Computed values

Calculations on a neutral Ar atom interacting with a neutral Zn atom in vacuum (lowest state found, positive when the dipole vector (− to +) points toward Zn) with scalar-relativistic r2SCAN yield a dipole at 0.2 Å internuclear separation of 0.38 D, a dipole at 0.25 Å internuclear separation of -5.03 D, a dipole at 0.3 Å internuclear separation of -5.13 D, a dipole at 0.35 Å internuclear separation of -5.38 D, a dipole at 0.4 Å internuclear separation of -3.72 D and a dipole at 0.45 Å internuclear separation of -3.57 D.

Calculations on gaseous BH2OC(CF3)(CHC(CF3)(O)) with PBE0-D3(BJ) yield a permanent dipole moment of 2.40 D, a HOMO energy level of -8.14 eV, a calculated HOMO-LUMO gap (E_LUMO − E_HOMO) of 4.54 eV, a vibrational zero-point energy of 240.4 kJ/mol and a standard molar entropy at 298 K of 459 J/(mol K).

With ωB97M-V without VV10//ωB97X-D3(BJ), we obtain for gaseous InF2 (name: indium difluoride) a molecular dipole moment of 3.33 D.

With ωB97M-V without VV10//ωB97X-D3(BJ), we obtain for gaseous PdO(OH) (name: hydroxooxopalladium) a molecular dipole moment of 1.28 D.